Calculated properties

r2SCAN+D3(BJ) run on monoclinic stannic fluoride (space group C2/c), under 2 GPa pressure (remark: doubtful) finished: hole mass (harmonic mean over directions) = 2.556 m_e
rev-vdW-DF2 run on triclinic C₁₁H₂₄Cl₆Ga₂Te₂ (space group P1̄), under 1 GPa pressure finished: hole mass (harmonic mean over directions) = 6.425 m_e